compound, space group, method, bulk modulus B [GPa]
Tc3Ni, "Pm-3m, no. 221", MACE-MPA-0 (machine-learned potential), 310